Relaxed structures from a DFT study of the aqueous cleavage of the Ge-O bond of Ge(OH)-OGeOH (a cluster model of GeO) by HF2⁻; 3 further explicit waters

They can include metastable forms and fragments. Learned potentials proposed many of the starting structures.

The reactants' complex (2 F, 2 Ge, 9 H and 6 O atoms, charge -1, singlet), relaxed in B3LYP-D4 in a continuum of water:
19
pbc="F F F"
O 0.647 3.15 1.086
Ge 1.398 2.278 2.49
O 0.67 0.611 2.266
Ge -0.794 -0.441 2.542
O -1.709 -0.115 0.991
F -0.845 1.782 -0.639
F 0.337 1.015 -2.464
O 2.371 -1.028 0.611
O 0.85 -1.567 -1.66
O -1.641 -2.309 -0.667
H 0.083 2.614 0.472
H -1.344 0.594 0.398
H -0.206 1.376 -1.629
H 1.817 -0.438 1.158
H 1.822 -1.219 -0.186
H 0.69 -0.67 -2.02
H -0.036 -1.868 -1.352
H -1.763 -1.529 -0.072
H -2.347 -2.236 -1.328

The products' complex (2 F, 2 Ge, 9 H and 6 O atoms, charge -1, singlet), relaxed in B3LYP-D4 in a continuum of water:
19
pbc="F F F"
O -2.023 -0.698 0.499
Ge -2.058 -1.353 -1.202
O -1.173 -0.029 -2.101
Ge 0.166 2.848 0.45
O -0.145 1.159 1.268
F -0.987 2.405 -0.988
F 1.647 2.197 -0.535
O 1.617 -0.939 0.89
O -0.375 -2.656 1.82
O 1.649 -0.2 -1.856
H -1.398 0.049 0.696
H -1.092 0.839 -1.636
H 0.417 -2.169 1.493
H 1.704 -0.896 -0.087
H 1.039 -0.161 1.084
H -0.295 1.274 2.22
H -1.104 -2.09 1.495
H 1.722 0.694 -1.458
H 0.69 -0.274 -2.052

An intermediate (2 F, 2 Ge, 9 H and 6 O atoms, charge -1, singlet), relaxed in B3LYP-D4 in a continuum of water:
19
pbc="F F F"
O 1.917 0.424 -2.047
Ge 2.887 1.837 -1.353
O 2.805 1.431 0.403
Ge 2.004 0.236 1.567
O 0.157 1.036 1.249
F -1.763 -0.428 1.802
F 1.685 -1.105 0.213
O -2.693 -0.196 -0.636
O -0.46 -2.648 1.113
O -0.634 1.517 -1.259
H 1.761 -0.261 -1.361
H -0.056 1.293 0.301
H -0.63 0.432 1.54
H -2.392 -0.328 0.305
H -2.634 -1.073 -1.043
H 0.337 -2.232 0.731
H -0.991 -1.87 1.412
H -1.377 0.869 -1.184
H 0.078 1.064 -1.753

An intermediate (2 F, 2 Ge, 9 H and 6 O atoms, charge -1, singlet), relaxed in B3LYP-D4 in a continuum of water:
19
pbc="F F F"
O 0.854 -2.185 2.934
Ge -0.595 -1.056 2.733
O 0.222 0.132 1.655
Ge 2.051 0.262 1.118
O 1.657 1.753 -0.006
F -2.593 -0.975 -0.603
F 1.801 -1.027 -0.295
O -1.716 1.128 0.112
O -0.191 -1.198 -2.099
O -0.118 1.643 -2.022
H 0.64 -2.931 3.519
H 2.476 2.236 -0.197
H 0.61 1.716 -1.348
H -2.24 -0.04 -0.272
H -0.97 0.85 0.719
H 0.516 -1.187 -1.413
H -1.026 -1.258 -1.596
H -1.245 1.453 -0.702
H -0.135 0.683 -2.237

An intermediate (2 F, 2 Ge, 9 H and 6 O atoms, charge -1, singlet), relaxed in B3LYP-D4 in a continuum of water:
19
pbc="F F F"
O -1.074 -3.017 -1.503
Ge 0.231 -3.422 -0.321
O 0.116 -1.785 0.617
Ge 1.128 -1.159 2.284
O -0.16 0.056 2.782
F -1.652 -0.551 -0.695
F 2.139 0.053 1.204
O 0.096 0.543 -2.438
O 1.3 2.039 -0.353
O -1.26 1.655 0.743
H -1.45 -2.111 -1.354
H -0.53 0.631 2.07
H -0.58 -1.17 0.2
H 0.594 1.124 -1.828
H -0.577 0.125 -1.853
H 1.903 2.796 -0.324
H 1.695 1.35 0.234
H -0.415 1.965 0.354
H -1.505 0.879 0.183

An intermediate (2 F, 2 Ge, 9 H and 6 O atoms, charge -1, singlet), relaxed in B3LYP-D4 in a continuum of water:
19
pbc="F F F"
O 0.119 -1.339 -2.636
Ge -1.678 -1.517 -3.003
O -2.285 0.023 -2.28
Ge -1.674 1.261 -1.015
O 0.15 1.078 -1.505
F 0.917 1.393 2.983
F -1.288 0.817 2.83
O 1.92 0.573 0.66
O 0.586 -1.813 0.137
O -1.569 -0.243 0.483
H 0.27 -0.426 -2.256
H 0.763 1.078 -0.739
H -0.164 1.117 2.923
H 1.621 0.903 1.543
H 2.876 0.728 0.627
H 1.196 -1.061 0.314
H 0.519 -1.848 -0.841
H -0.8 -0.878 0.376
H -1.48 0.155 1.397

An intermediate (2 F, 2 Ge, 9 H and 6 O atoms, charge -1, singlet), relaxed in B3LYP-D4 in a continuum of water:
19
pbc="F F F"
O 2.461 0.277 1.909
Ge 1.127 1.307 2.511
O 0.045 1.341 0.953
Ge -1.992 1.334 0.876
O -2.101 2.211 -0.744
F 2.112 -1.315 -0.079
F -1.225 0.164 -2.348
O 1.112 0.723 -1.314
O -1.912 -0.466 -0.07
O -0.117 -2.098 0.938
H 2.333 -0.303 1.094
H -1.762 1.66 -1.486
H 1.521 -0.122 -0.981
H 0.287 0.464 -1.804
H 0.493 1.116 0.052
H -1.633 -0.311 -1.056
H -1.245 -1.112 0.33
H 0.764 -1.848 0.526
H -0.269 -3.023 0.695
